Calculated properties

RPBE run on Σ5 (310)[001] symmetric tilt coincidence-site-lattice boundary in CsCl-type NiAl with Zn occupying the Ni site, A = 0.78 nm² per solute (remark: not checked against measurements) finished: lowest segregation energy, referenced to a substitutional site in bulk NiAl (negative values favour segregation) = -0.62 eV